[r2SCAN] tetragonal ordered Cs0.5Rb0.5F [P4/mmm, No. 123]: mixing energy relative to RbF and CsF in the Fm-3m structure = 17.86 meV atom⁻¹